{"formula": "NaMgAlO3", "sg": "C2/c", "xc": "DFT-r2SCAN", "remark": "doubtful", "hole mass (harmonic mean over directions) [m_e]": 2.027}